{"compound": "Ag4Al3", "space_group": "R3", "method": "r2SCAN meta-GGA", "cell volume per atom [Å³/atom]": 16.4}
{"compound": "TaSnSe4", "space_group": "C2/m", "method": "rVV10", "cell volume per atom [Å³/atom]": 25.8}
{"compound": "Np4SO3", "space_group": "Pm-3m", "method": "r2SCAN meta-GGA", "remark": "doubtful", "cell volume per atom [Å³/atom]": 17.1}
{"compound": "SrIrO4", "space_group": "C2/c", "method": "DFT (PBEsol)", "cell volume per atom [Å³/atom]": 14.8}
{"compound": "La2Pt2Au", "space_group": "P4/mbm", "method": "PET-OMAD-S (machine-learned potential)", "cell volume per atom [Å³/atom]": 23.3}
{"compound": "ordered In0.8Ga0.2As0.2Sb0.8", "space_group": "R3m", "method": "DFT (PBEsol)", "cell volume per atom [Å³/atom]": 32.1}
{"compound": "ZrAg2In", "space_group": "Fm-3m", "method": "DFT (PBEsol)", "cell volume per atom [Å³/atom]": 18.8}
{"compound": "WMo2Se4Te2", "space_group": "Cm", "method": "PET-OMat-S+D3(BJ) (machine-learned potential)", "cell volume per atom [Å³/atom]": 21.3}